- the aqueous equilibrium [WO2(H2PO4)(OH)(H2O)2] ⇌ [WO2(HPO4)(OH)(H2O)2]⁻ + H⁺, ligand, in any protonation state: phosphate: ωB97M-V/SMD//B3LYP-D4 with 12 explicit outer waters plus a DLPNO-CCSD(T) correction found without them (remark: the same calculation in ωB97M-V/SMD missed its lab check; the method's mean absolute error on like measurements is 1.9 log units) pKa (25 °C) 0.8
- single Au adatom on Au(111) with the in-plane lattice compressed by 3% in both directions: r²SCAN+rVV10 d_min(adatom–Au) at the saddle point of the lowest-energy hopping path 2.65 angstrom, height above the topmost atom of the clean surface at the saddle point of the lowest-barrier hop 2.02 angstrom, Bader charge at the transition state of the lowest-barrier hop -0.05 e, absolute Hirshfeld spin moment of the adatom at the saddle point of the easiest hop 0.00 μ_B